DFT results

A Ga atom (bonded to 4 O at 1.85 to 1.87 Å) in a-Ga-Zn-O (cation ratio Ga:Zn = 2:1) (defect-free, quenched sample 6) was studied in r2SCAN (remark: such values missed their lab check; a learned potential made the glass), where its ⁷¹Ga C_Q equals 6.7 MHz and its EFG asymmetry parameter η equals 0.32.

the reaction Rh(hfac)(CO)2* → Rh(hfac)(CO)* + CO* on Rh(111) precovered with 10.2 Si per nm² (1.57 nm² cell, hfac: hexafluoroacetylacetonate) was studied in rev-vdW-DF2 (remark: this method missed its lab check on clean surfaces' barriers; the surface itself rearranges; the barrier may be too high, as the path starts above the reactants' lowest state), where its forward activation barrier from the adsorbed reactant equals 1.19 eV.

V_O near the SiO₂/4H-SiC(11̄00) interface (0.4 Å into the amorphous SiO2 from interface 1, at a site bonded to 2 Si) was studied in HISS (remark: one site in one model; a metastable level in HSE06; the same calculation in HSE06 missed its lab check), where its (+2/+1) charge transition level above the VBM of 4H-SiC equals 0.98 eV and its (+1/0) charge transition level above the VBM of 4H-SiC equals 0.42 eV.

Within TASK on r²SCAN geometries, Se-doped GaSb (F-43m, 2.7×10²⁰ cm⁻³, 1.56% of Sb sites substituted) (periodic array of neutral dopants, at the undoped r2SCAN+rVV10 lattice, no spin-orbit coupling) (remark: the same calculation in HSE06 missed its lab check) is found to have a theoretical Δ(E_C − E_V) of the pristine host with the same density n of jellium-compensated electrons of -0.001 eV.

An O atom (bonded to 2 In and 2 Ga at 1.97 to 2.17 Å) in a-In–Ga–Zn–O with cation ratio In:Ga:Zn = 1:4:1 (defect-free, quenched sample 4) was studied in HSE06 on r²SCAN geometries (remark: such values missed their lab check; a learned potential made the glass; the sign means little, as η is near 1), where its ¹⁷O QCC (C_Q) equals -1.72 MHz.

Within rev-vdW-DF2, a single Fe adatom on bare tetragonal W2N(001), of the β-Mo2N type (remark: the surface is metastable, as it has a lower form) is found to have a d_min(adatom–N) at the saddle point of the lowest-energy hopping path of 2.36 Å, a transition-state height above the clean surface's topmost atom, for the lowest-barrier hop of 1.63 Å, an atoms-in-molecules (AIM) charge at the saddle point of the minimum-barrier hop of 0.03 e and a magnitude of the Hirshfeld atomic spin population N↑ − N↓ of the adatom at the easiest hop's saddle point of 2.97 μB.

The reaction In-O + H2S → In-SH + H-O of one molecule with one In-O bond in amorphous InGaZnO4 (at one 2.13 Å bond picked as typical, with the attacked In bonded to 6 O, and the leaving O to 1 Ga and 2 In at angles of 98° and 136° to the bond) was studied in r²SCAN+rVV10 (remark: a learned potential made the glass; other bonds change too; the molecule falls apart with no barrier), where its ZPVE contribution to the reaction energy ΔE_r (w.r.t. the gas-phase reactant and guest-free glass) equals 0.19 eV.

Within B3LYP-D4/C-PCM with no outer waters, [WO₂(C₃H₄O₃)(OH)(H₂O)]⁻ in aqueous solution (distorted octahedral, singlet, ligand bound by 1 alcohol O and 1 carboxyl O; ligand, in any protonation state: L-lactate) is found to have an O–H bond length of the H with the most positive partial charge of 0.971 Å, a zero-point energy (ZPE) of 304.8 kJ mol⁻¹ and a co-ordination number of the tungsten centre of 6.

MgZnO₂ (Pmc2₁) with 6.25% Nb substitution for Mg (1.3×10²¹ cm⁻³) (ordered alloy, periodic array of neutral dopants, at the undoped r2SCAN lattice, no spin-orbit coupling) was studied in HSE06 on r²SCAN geometries (remark: not checked against measurements), where its mean energy of the minority-spin Nb d level in the conduction band above the valence band edge equals 6.97 eV, its lowest energy of the minority-spin Nb d-like level lying in the conduction band, measured from the valence-band maximum equals 6.75 eV, its top of the spin-minority Nb d states lying in the conduction band relative to the valence band maximum equals 7.47 eV, its occupied fraction of the Nb d-derived minority-spin level inside the conduction band equals 0.0 % and its Nb-projected weight of the minority-spin Nb d level within the conduction band equals 63 %.

The recoil ejection of I from the surface of slab of Si(100)-(2×1) with each dimer atom capped by one H and 3.4 caps per nm² subsequently exchanged for I (kick along the outward normal to the I atom, which has 1 I-Si bond to the surface and is outermost, 1.18 nm² cell at 0 K, one trajectory after a recoil of 4.355 eV) was studied in r²SCAN molecular dynamics, where its I rise (t = 20.59 fs) equals 0.51 Å, its I rise (t = 42.59 fs) equals 1.00 Å, its I rise (t = 71.19 fs) equals 1.53 Å, its I rise (t = 106.39 fs) equals 2.02 Å and its I rise (t = 152.59 fs) equals 2.50 Å.

Within RPBE//rev-vdW-DF2, H2 adsorbed on Al-terminated Al3Ta(110) precovered with 8.6 CH3 per nm² (1.4 nm² cell) (remark: the same calculation in rev-vdW-DF2 missed its lab check on clean surfaces; the layer has a lower arrangement that the search missed) is found to have an energy of adsorption (negative = exothermic) of 0.01 eV and a ΔE_ads relative to the clean surface (positive = weaker adsorption) of 0.00 eV.

Within HSE06 ΔSCF on r²SCAN geometries, the C_{O}–Ti_{Zr} pair in monoclinic ZrO₂ (#14) (charge +2, on the O site with 3 Zr at 2.05 to 2.16 Å, atom: Ti with 6 O at 1.95 to 2.34 Å and 1 C at 1.98 Å, part of the defect) (remark: such values missed their lab check, which had only other elements) is found to have a Ti 2p core-level shift with respect to Ti_Zr in the 0 charge state of -1.53 eV.